{"compound": "Hg₂WO₄", "space_group": "No. 15", "method": "r2SCAN+U", "density [g/cm³]": 9.28, "signed distance to the hull of all other phases (positive above) [meV atom⁻¹]": 10}
{"compound": "LiCrMoCl₇", "space_group": "No. 5", "method": "r2SCAN", "density [g/cm³]": 2.89, "signed distance to the hull of all other phases (positive above) [meV atom⁻¹]": 8, "cohesive energy per atom [eV per atom]": 3.48}